crystal  symmetry  functional  result
TlCuPaTe$_{4}$  P2$_{1}$/m, no. 11  r²SCAN+rVV10  average volume of thallium atoms by Bader partitioning 30.5 Å3; average volume of copper atoms by Bader partitioning 14.8 Å3; average volume of protactinium atoms by Bader partitioning 21.9 Å3; average volume of tellurium atoms by Bader partitioning 35.3 Å3
InNb2F11  Ibam  r2SCAN meta-GGA  average volume of indium atoms by Bader partitioning 28.7 Å3; average volume of niobium atoms by Bader partitioning 8.8 Å3; average volume of fluorine atoms by Bader partitioning 15.2 Å3
MnSi  P2$_{1}$/c, no. 14  r2SCAN meta-GGA  average volume of manganese atoms by Bader partitioning 10.8 Å3; average volume of silicon atoms by Bader partitioning 12.7 Å3
NaCmTe$_{2}$  R-3m, no. 166  r²SCAN+rVV10  average volume of sodium atoms by Bader partitioning 10.1 Å3; mean Bader volume per curium atom 22.0 Å3; average volume of tellurium atoms by Bader partitioning 48.2 Å3
Ca$_{3}$La$_{3}$Pt$_{4}$  Amm2, no. 38  r2SCAN meta-GGA  average volume of calcium atoms by Bader partitioning 17.0 Å3; average volume of lanthanum atoms by Bader partitioning 23.7 Å3; average volume of platinum atoms by Bader partitioning 34.1 Å3
Cr$_{2}$Pd$_{9}$Bi  P4/mmm, no. 123  r2SCAN meta-GGA  average volume of chromium atoms by Bader partitioning 10.9 Å3; average volume of palladium atoms by Bader partitioning 16.3 Å3; average volume of bismuth atoms by Bader partitioning 18.1 Å3
Cu$_{2}$ZnSiSe$_{2}$S$_{2}$  C2, no. 5  r2SCAN meta-GGA  average volume of copper atoms by Bader partitioning 14.2 Å3; average volume of zinc atoms by Bader partitioning 13.9 Å3; average volume of silicon atoms by Bader partitioning 7.6 Å3; average volume of selenium atoms by Bader partitioning 28.1 Å3; average volume of sulfur atoms by Bader partitioning 24.6 Å3
AcMg$_{2}$TaN$_{4}$  Pmn2$_{1}$, no. 31  r2SCAN meta-GGA  average volume of magnesium atoms by Bader partitioning 5.5 Å3; average volume of actinium atoms by Bader partitioning 23.8 Å3; average volume of tantalum atoms by Bader partitioning 12.3 Å3; average volume of nitrogen atoms by Bader partitioning 19.1 Å3
talc-1A (Mg$_{3}$Si$_{4}$O$_{10}$(OH)$_{2}$)  -  r²SCAN+rVV10  average volume of magnesium atoms by Bader partitioning 4.5 Å3; average volume of hydrogen atoms by Bader partitioning 3.1 Å3; average volume of silicon atoms by Bader partitioning 2.7 Å3; average volume of oxygen atoms by Bader partitioning 15.6 Å3
BaMg$_{2}$Sn$_{2}$O$_{7}$  I4/mmm, no. 139  r2SCAN meta-GGA  average volume of barium atoms by Bader partitioning 22.1 Å3; average volume of magnesium atoms by Bader partitioning 4.6 Å3; average volume of tin atoms by Bader partitioning 9.5 Å3; average volume of oxygen atoms by Bader partitioning 13.9 Å3
Ti$_{3}$Mo$_{3}$B$_{4}$  Amm2, no. 38  r2SCAN meta-GGA  average volume of titanium atoms by Bader partitioning 9.3 Å3; average volume of molybdenum atoms by Bader partitioning 14.6 Å3; average volume of boron atoms by Bader partitioning 10.3 Å3
La$_{2}$(SeO$_{3}$)$_{3}$  P-1, no. 2  r2SCAN meta-GGA  average volume of lanthanum atoms by Bader partitioning 18.1 Å3; average volume of selenium atoms by Bader partitioning 17.3 Å3; average volume of oxygen atoms by Bader partitioning 15.8 Å3
YMnSi$_{2}$  P2$_{1}$/m, no. 11  r2SCAN meta-GGA  average volume of yttrium atoms by Bader partitioning 15.7 Å3; average volume of manganese atoms by Bader partitioning 13.7 Å3; average volume of silicon atoms by Bader partitioning 20.1 Å3
CoB  Pnma, no. 62  r2SCAN meta-GGA  average volume of cobalt atoms by Bader partitioning 8.7 Å3; average volume of boron atoms by Bader partitioning 6.4 Å3
Y$_{4}$Ru$_{3}$Rh  Pmmm, no. 47  r2SCAN meta-GGA  average volume of yttrium atoms by Bader partitioning 14.3 Å3; average volume of ruthenium atoms by Bader partitioning 24.9 Å3; average volume of rhodium atoms by Bader partitioning 24.8 Å3
RbMnCrF$_{6}$  P312, no. 149  r²SCAN+U  average volume of rubidium atoms by Bader partitioning 27.1 Å3; average volume of manganese atoms by Bader partitioning 10.4 Å3; average volume of chromium atoms by Bader partitioning 7.5 Å3; average volume of fluorine atoms by Bader partitioning 16.1 Å3
CuAgZn  C2/m, no. 12  r2SCAN meta-GGA  average volume of copper atoms by Bader partitioning 12.9 Å3; average volume of silver atoms by Bader partitioning 16.8 Å3; average volume of zinc atoms by Bader partitioning 12.8 Å3
SrMn$_{4}$O$_{8}$  C2/m, no. 12  r²SCAN+U  average volume of strontium atoms by Bader partitioning 19.6 Å3; average volume of manganese atoms by Bader partitioning 7.6 Å3; average volume of oxygen atoms by Bader partitioning 14.5 Å3
MgV$_{2}$O$_{4}$  Pbcm, no. 57  r²SCAN+U  average volume of magnesium atoms by Bader partitioning 4.8 Å3; average volume of vanadium atoms by Bader partitioning 7.7 Å3; average volume of oxygen atoms by Bader partitioning 11.8 Å3
KBi$_{2}$Cl$_{8}$  Cmmm, no. 65  r²SCAN+rVV10  average volume of potassium atoms by Bader partitioning 23.6 Å3; average volume of bismuth atoms by Bader partitioning 19.0 Å3; average volume of chlorine atoms by Bader partitioning 29.4 Å3
Ag$_{5}$Au$_{7}$  C2/m, no. 12  r2SCAN meta-GGA  average volume of silver atoms by Bader partitioning 15.8 Å3; average volume of gold atoms by Bader partitioning 18.6 Å3
Y4Mg3  P6/mmm  r2SCAN meta-GGA  average volume of yttrium atoms by Bader partitioning 28.7 Å3; average volume of magnesium atoms by Bader partitioning 29.2 Å3
BaYAuTe3  Cmcm  r²SCAN+rVV10  average volume of barium atoms by Bader partitioning 27.9 Å3; average volume of yttrium atoms by Bader partitioning 16.3 Å3; average volume of gold atoms by Bader partitioning 25.9 Å3; average volume of tellurium atoms by Bader partitioning 39.9 Å3
TbFe4P12  Im-3  r2SCAN meta-GGA  average volume of terbium atoms by Bader partitioning 14.9 Å3; average volume of iron atoms by Bader partitioning 10.0 Å3; average volume of phosphorus atoms by Bader partitioning 14.9 Å3
NaSb  P2$_{1}$/c, no. 14  r²SCAN+rVV10  average volume of sodium atoms by Bader partitioning 10.6 Å3; average volume of antimony atoms by Bader partitioning 47.7 Å3
YAu6Ga2  C2/m  r2SCAN meta-GGA  average volume of yttrium atoms by Bader partitioning 15.0 Å3; average volume of gold atoms by Bader partitioning 21.6 Å3; average volume of gallium atoms by Bader partitioning 14.0 Å3
Cs2AgAuCl6  Fm-3m  r²SCAN+rVV10  average volume of cesium atoms by Bader partitioning 34.8 Å3; average volume of silver atoms by Bader partitioning 16.4 Å3; average volume of gold atoms by Bader partitioning 17.6 Å3; average volume of chlorine atoms by Bader partitioning 27.2 Å3
CsLa$_{3}$CCl$_{6}$  C2/m, no. 12  r²SCAN+rVV10  average volume of cesium atoms by Bader partitioning 39.9 Å3; average volume of lanthanum atoms by Bader partitioning 22.1 Å3; average volume of carbon atoms by Bader partitioning 15.0 Å3; average volume of chlorine atoms by Bader partitioning 33.0 Å3
Pd$_{4}$Pt$_{3}$  C2/m, no. 12  r2SCAN meta-GGA  average volume of palladium atoms by Bader partitioning 14.7 Å3; average volume of platinum atoms by Bader partitioning 16.3 Å3
CeMnAsO  P4/nmm  r2SCAN meta-GGA  average volume of cerium atoms by Bader partitioning 19.0 Å3; average volume of manganese atoms by Bader partitioning 13.7 Å3; average volume of arsenic atoms by Bader partitioning 28.4 Å3; average volume of oxygen atoms by Bader partitioning 13.0 Å3
HfNb2  I4/mmm  r2SCAN meta-GGA  average volume of hafnium atoms by Bader partitioning 18.0 Å3; average volume of niobium atoms by Bader partitioning 20.1 Å3
Pd$_{6}$Ag$_{2}$BAs  R-3, no. 148  r2SCAN meta-GGA  average volume of palladium atoms by Bader partitioning 16.8 Å3; average volume of silver atoms by Bader partitioning 17.3 Å3; average volume of boron atoms by Bader partitioning 6.0 Å3; average volume of arsenic atoms by Bader partitioning 15.1 Å3